non-crystalline InGaZnO$_{4}$, Ga atom (bonded to 5 O; 3.95 Å from the defect) at interstitial H (charge -1; as H on metal; nearest metals Zn at 1.6 Å, Ga at 1.7 Å, Zn at 3.0 Å, Zn at 3.2 Å and Ga at 3.3 Å) by r2SCAN (remark: not checked against measurements; a learned potential made the glass; usually not the lowest form at this charge; without the cell's charged background, about 0.2 eV higher per unit of positive charge; with the core hole its sign may differ) -> initial-state Ga 1s binding-energy shift (relative to its element's mean in the defect-free film) 0.23 eV, initial-state Ga 1s binding-energy shift (relative to the same atom without the defect) 0.07 eV
amorphous InGaZnO_x (In/Ga/Zn molar ratio 1/2/1), Ga atom (bonded to 5 O; 3.85 Å from the defect) at interstitial H (charge -1; as H on metal; nearest metals Ga at 1.7 Å, Zn at 1.7 Å, Ga at 2.5 Å, Zn at 2.7 Å and Ga at 3.0 Å) by r2SCAN (remark: not checked against measurements; a learned potential made the glass; usually not the lowest form at this charge; includes a lasting rearrangement of the glass; without the cell's charged background, about 0.2 eV higher per unit of positive charge; with the core hole its sign may differ) -> initial-state Ga 1s binding-energy shift (relative to its element's mean in the defect-free film) 0.07 eV, initial-state Ga 1s binding-energy shift (relative to the same atom without the defect) 0.02 eV
amorphous In-Ga-Zn oxide (In:Ga:Zn = 1:4:1), Ga atom (neighbours O at 1.83, 1.84, 1.87 and 1.90 Å; nearest metal Ga at 2.87 Å; 2.75 Å from the defect) at interstitial H (charge +1; as a hydroxyl; nearest metals Ga at 2.5 Å, In at 2.7 Å, Ga at 2.8 Å, In at 3.1 Å and Ga at 3.2 Å) by r2SCAN (remark: not checked against measurements; a learned potential made the glass; without the cell's charged background, about 0.2 eV higher per unit of positive charge; with the core hole its sign may differ) -> initial-state Ga 1s binding-energy shift (relative to its element's mean in the defect-free film) 0.08 eV, initial-state Ga 1s binding-energy shift (relative to the same atom without the defect) 0.45 eV
amorphous Ga2O3, Ga atom (bonded to 5 O; 3.79 Å from the defect) at an O vacancy holding one H (charge -1; as H on metal; the missing O was bonded to 3 Ga; nearest metals Ga at 1.6 Å, Ga at 1.9 Å, Ga at 2.4 Å, Ga at 3.2 Å and Ga at 3.5 Å) by r2SCAN (remark: not checked against measurements; a learned potential made the glass; metals trap two of the electrons, and in HSE06 such forms are almost never as stable as charge +1; without the cell's charged background, about 0.2 eV higher per unit of positive charge; with the core hole its sign may differ) -> initial-state Ga 1s binding-energy shift (relative to its element's mean in the defect-free film) 0.33 eV, initial-state Ga 1s binding-energy shift (relative to the same atom without the defect) 0.39 eV
amorphous GaZnO_x (Ga/Zn = 5/1), Ga atom (bonded to 5 O; 3.13 Å from the defect) at an O vacancy (charge +2; the missing O was bonded to 3 Ga and 1 Zn; nearest metals Ga at 2.1 Å, Ga at 2.3 Å, Ga at 2.8 Å, Zn at 2.9 Å and Ga at 3.1 Å) by r2SCAN (remark: not checked against measurements; a learned potential made the glass; includes a lasting rearrangement of the glass; without the cell's charged background, about 0.2 eV higher per unit of positive charge; with the core hole its sign may differ) -> initial-state Ga 1s binding-energy shift (relative to its element's mean in the defect-free film) 0.78 eV, initial-state Ga 1s binding-energy shift (relative to the same atom without the defect) 0.29 eV
amorphous InGaZnO_x (In/Ga/Zn molar ratio 1/3/2), Ga atom (bonded to 4 O; 3.22 Å from the defect) at an O vacancy (charge 0; the missing O was bonded to 2 In and 1 Ga; nearest metals In at 1.6 Å, Ga at 1.9 Å, In at 2.0 Å, Ga at 3.2 Å and Ga at 3.2 Å) by r2SCAN (remark: not checked against measurements; a learned potential made the glass; with the core hole its sign may differ) -> initial-state Ga 1s binding-energy shift (relative to its element's mean in the defect-free film) 0.16 eV, initial-state Ga 1s binding-energy shift (relative to the same atom without the defect) 0.17 eV
amorphous InGaZnO_x (In/Ga/Zn molar ratio 1/1/2), Ga atom (bonded to 4 O; 3.88 Å from the defect) at an O vacancy holding one H (charge +1; as H on metal; the missing O was bonded to 1 In and 2 Zn; nearest metals Zn at 1.8 Å, In at 2.0 Å, Zn at 2.8 Å, Zn at 2.9 Å and Zn at 3.0 Å) by r2SCAN (remark: not checked against measurements; a learned potential made the glass; without the cell's charged background, about 0.2 eV higher per unit of positive charge; with the core hole its sign may differ) -> initial-state Ga 1s binding-energy shift (relative to its element's mean in the defect-free film) 0.09 eV, initial-state Ga 1s binding-energy shift (relative to the same atom without the defect) -0.03 eV
amorphous In-Ga-Zn oxide (In:Ga:Zn = 2:1:1), Ga atom (bonded to 5 O; 4.00 Å from the defect) at an O vacancy (charge 0; the missing O was bonded to 2 In and 2 Zn; nearest metals In at 1.3 Å, In at 1.8 Å, Zn at 2.3 Å, Zn at 2.7 Å and Ga at 3.5 Å) by r2SCAN (remark: not checked against measurements; a learned potential made the glass; includes a lasting rearrangement of the glass; with the core hole its sign may differ) -> initial-state Ga 1s binding-energy shift (relative to its element's mean in the defect-free film) -0.03 eV, initial-state Ga 1s binding-energy shift (relative to the same atom without the defect) -0.08 eV
amorphous InGaZnO_x (In/Ga/Zn molar ratio 3/1/1), Ga atom (with a share of the trapped electrons; neighbours O at 1.92, 1.94 and 2.04 Å; nearest metal In at 2.76 Å; 1.43 Å from the defect) at an O vacancy holding one H (charge -1; as H on metal; the missing O was bonded to 3 In and 1 Ga; nearest metals Ga at 1.4 Å, In at 2.0 Å, In at 2.5 Å, In at 3.6 Å and Ga at 3.9 Å) by r2SCAN (remark: not checked against measurements; a learned potential made the glass; metals trap two of the electrons, and in HSE06 such forms are almost never as stable as charge +1; without the cell's charged background, about 0.2 eV higher per unit of positive charge; with the core hole its sign may differ) -> initial-state Ga 1s binding-energy shift (relative to its element's mean in the defect-free film) 0.54 eV, initial-state Ga 1s binding-energy shift (relative to the same atom without the defect) 0.03 eV
amorphous InGaO_x (In/Ga = 1/5), Ga atom (bonded to 4 O; 2.48 Å from the defect) at interstitial H (charge +1; as a hydroxyl; nearest metals Ga at 2.4 Å, Ga at 2.5 Å, In at 2.5 Å, Ga at 2.8 Å and Ga at 2.9 Å) by r2SCAN (remark: not checked against measurements; a learned potential made the glass; without the cell's charged background, about 0.2 eV higher per unit of positive charge; with the core hole its sign may differ) -> initial-state Ga 1s binding-energy shift (relative to its element's mean in the defect-free film) 0.17 eV, initial-state Ga 1s binding-energy shift (relative to the same atom without the defect) 0.19 eV
amorphous InGaZnO_x (In/Ga/Zn molar ratio 4/2/3), Ga atom (bonded to 4 O; 3.92 Å from the defect) at an O vacancy (charge 0; the missing O was bonded to 3 In; nearest metals In at 1.6 Å, In at 2.0 Å, In at 2.2 Å, Ga at 3.0 Å and Zn at 3.2 Å) by r2SCAN (remark: not checked against measurements; a learned potential made the glass; with the core hole its sign may differ) -> initial-state Ga 1s binding-energy shift (relative to its element's mean in the defect-free film) 0.26 eV, initial-state Ga 1s binding-energy shift (relative to the same atom without the defect) 0.15 eV
amorphous In-Ga-Zn oxide (In:Ga:Zn = 1:3:6), Ga atom (with a share of the trapped electrons; neighbours O at 1.86, 1.89 and 1.90 Å; nearest metal Ga at 2.51 Å; 1.67 Å from the defect) at an O vacancy (charge 0; the missing O was bonded to 1 In, 2 Ga and 1 Zn; nearest metals Ga at 1.7 Å, Ga at 1.7 Å, Zn at 1.8 Å, In at 2.7 Å and Ga at 3.2 Å) by r2SCAN (remark: not checked against measurements; a learned potential made the glass; with the core hole its sign may differ) -> initial-state Ga 1s binding-energy shift (relative to its element's mean in the defect-free film) 0.59 eV, initial-state Ga 1s binding-energy shift (relative to the same atom without the defect) 0.25 eV